Simulation summary

the reaction Zr(N(CH3)2)2* + H* → Zr(N(CH3)2)* + HN(CH3)2* on Si-terminated ZrSi2(021) (axes c < a < b)
functional: harmonic transition-state theory on RPBE//rev-vdW-DF2
remark: the saddle is only one stage's, and another may be higher; DFT didn't follow the whole path
log10 of the site-normalized forward rate constant in s⁻¹ at unit coverages, 200 °C: 2.6
log10 of the site-normalized forward rate constant in s⁻¹ at unit coverages, 300 °C: 4.5
log10 of the site-normalized forward rate constant in s⁻¹ at unit coverages, 400 °C: 5.9
log10 kb (s⁻¹ per site, unit coverages) at 300 °C: 6.6

amorphous Si3N4 with surface densities of 4.3 NH2 and 4.3 NH per nm², reaction RuO4 → RuO4* (in which the surface's Si-N bond parts) at a full inhibitor layer of methanesulfonic acid (bound by MeSO3H + NH2* → CH3SO3* + NH3; 3.4 per nm²), less one molecule per cell,, 1.16 nm² periodic slab model
functional: rev-vdW-DF2//r2SCAN+rVV10
remark: not checked against measurements; a structure isn't fully relaxed; from a constrained structure, not a true saddle; its edge-sharing tetrahedra may be unusually reactive; one patch of a glass that a learned potential made; the slab has a lower form
transition-state energy relative to the separated reactants: 2.91 eV
transition-state energy relative to the adsorbed state: 3.49 eV
increase in TS energy caused by the inhibitor, relative to the uninhibited surface, each at its best site: 2.58 eV

Cl dopant at the O site of amorphous In-Zn-O with cation ratio In:Zn = 1:2, on a fourfold-coordinated O site with Zn (2.02, 2.04 Å) and In (2.09, 2.16 Å) neighbors in the defect-free host
functional: DD-PBE0
remark: a learned potential made the glass; not checked against measurements; one site in one model
incorporation energy of ½Cl2 into the O vacancy (initial charge 0, final charge +1, Fermi energy at the CBM, negative if exothermic): -1.39 eV
incorporation energy of ½Cl2 into the O vacancy (initial charge +2, final charge +1, Fermi energy at the CBM, negative if exothermic): -1.46 eV

gas-phase ion-pair formation e⁻ + SiF3(NHMe) → SiF3⁻ + NHMe⁺ (rearranged) + e⁻
functional: r2SCAN-D4//ωB97X-D3(BJ)
remark: not checked against measurements
thermodynamic threshold energy at 0 K: 8.50 eV

Li2AuGa (F-43m), r2SCAN structure
functional: LAK + Boltzmann transport with a constant mean free path
remark: the same calculation in r2SCAN missed its lab check
ordinary Hall coefficient for ωcτ ≪ 1 at 295 K (RH < 0 for electrons): 0.553 ×10⁻¹⁰ m³/C

Cu2O(100) surface bearing 5.6 bridging OH groups per nm², representing the native oxide of copper, reaction O-H* + Ru(dmpd)2 → O-Ru(dmpd)* + Hdmpd (Ru(dmpd)2 = bis(2,4-dimethylpentadienyl)ruthenium), surface cell area 1.43 nm², p = 10 Pa
functional: transition-state theory on r2SCAN+rVV10
remark: not checked against measurements
Arrhenius activation energy for desorption of the gaseous product at 250 °C: 0.98 eV
log10(A_des / s⁻¹) for the gaseous product at 250 °C: 19.4
log10 k in s⁻¹ for the product desorption step at 250 °C: 10.0

α-quartz silicon(IV) oxide, substitutional boron impurity at the silicon site neighboring a substitutional arsenic impurity at the silicon site, spin-1/2 center with charge +1 and roughly C1 symmetry
functional: HSE06
remark: HSE06, which gave the structure, may spread the hole too far
summed spin population Σρ(As): 0.00 electrons
summed spin population Σρ(B): -0.02 electrons
summed spin population Σρ(O): 1.02 electrons
summed spin population Σρ(Si): 0.00 electrons

bixbyite diindium trioxide, indium vacancy, charge +1, spin 1, on the In site with 6 O at a mean 2.19 Å, about C1 symmetry, nucleus: In with 6 O at 2.07 to 2.29 Å, 2.29 Å from the atom with the most spin
functional: DD-PBE0 on HSE06 geometries
remark: a lower, rearranged state exists; the state is in doubt; the isotropic part lacks core polarization
isotropic hyperfine coupling constant a_iso for ¹¹⁵In: -36.1 MHz
¹¹⁵In dipolar hyperfine coupling T (A∥ = A_iso + 2T): -0.54 MHz

reaction [Au(H2O)2]⁺ + C3H4N2 ⇌ [Au(C3H4N2)(H2O)]⁺ + H2O in aqueous solution, ligand, in any protonation state: imidazole
functional: ωB97M-V/C-PCM//B3LYP-D4 with no outer waters
remark: the same calculation in ωB97M-V/SMD missed its lab check
log K for binding at 25 °C: 15.6

Ga vacancy near the interface of Al2O3 on GaN(0001), 6.1 Å inside GaN from its Ga-polar (0001) interface with Al2O3 (interface 1), bonded to 4 N
functional: HISS
remark: one site in one model; the defect moves or rebonds away from this site; a broken-symmetry spin state; the same calculation in HSE06 missed its lab check
spacing of the (q/q−1) and (q+1/q) charge transition levels, U_eff = ε(q/q−1) − ε(q+1/q), at q = +2: -1.09 eV
spacing of the (q/q−1) and (q+1/q) charge transition levels, U_eff = ε(q/q−1) − ε(q+1/q), at q = +1: 0.89 eV

bare Cu(111), tetrakis(dimethylamido)hafnium adsorbed on a full inhibitor layer of hexafluoroacetylacetone (enol) (bound by Hhfac → C5HO2F6* + ½ H2; 2.7 per nm²), 1.48 nm² cell, gas at 10 Pa
functional: transition-state theory on r2SCAN+rVV10
remark: not checked against measurements; with estimated vibrations
lg θeq for molecular adsorption at 250 °C, with no reactions considered: -9.9

CaMgSi2O6 (amorphous), reaction Ca-O + H2O → Ca-OH + H-O of one molecule with one Ca-O bond, at one 2.45 Å bond picked for a low transition state and for a low product, with the attacked Ca bonded to 5 O, and the leaving O to 1 Si, 1 Mg and 1 Ca at angles of 98° and 137° to the bond
functional: rev-vdW-DF2 on r2SCAN+rVV10 geometries
remark: not checked against measurements; a learned potential made the glass; other bonds change too; the search is unsure in glasses with a metal
energy of the pre-reaction complex relative to the gas-phase molecule and the bare glass: -0.48 eV

Hhfac adsorbed on Rh(111), Hhfac: hexafluoroacetylacetone (enol)
functional: r2SCAN+rVV10//rev-vdW-DF2
remark: the same calculation in rev-vdW-DF2 missed its lab check on binding energies; the slab's lower magnetic state isn't used
harmonic free energy of adsorption at 10 Pa and 200 °C: -1.06 eV
harmonic free energy of adsorption at 10 Pa and 300 °C: -0.75 eV
harmonic free energy of adsorption at 10 Pa and 400 °C: -0.44 eV

reaction Ru(acac)2(CO)2(g) + 2 BH3(g) → Ru(s) + 2 BH2OC(CH3)(CHC(CH3)(O))(g) + 1/2 C2H4(g) + CO2(g), acac: acetylacetonate
functional: ωB97M(2) with measured sublimation enthalpies
remark: the same calculation in ωB97M-V missed its lab check
change in enthalpy on reaction, ΔH, at 298 K: -3.60 eV

W(110) with a terrace Cl coverage of 0.9 nm⁻², etch step *WCl5 + *Cl → WCl6(g) (the W is an adatom, and takes Cl from the terrace), in-plane supercell area: 1.13 nm2
functional: rev-vdW-DF2//r2SCAN+rVV10
remark: not checked against measurements
product desorption energy from the most stable adsorption geometry found: 3.06 eV

hexagonal Lu5Ge3 (P6_3/mcm), r2SCAN-relaxed structure
functional: LAK + Boltzmann transport with a constant mean free path
remark: the same calculation in r2SCAN missed its lab check
Hall carrier density at 295 K from the absolute value of the average Hall coefficient: 0.540 ×10²² cm⁻³
Hall-effect mobility at 295 K per nm of carrier mean free path: 3.10 cm² V⁻¹ s⁻¹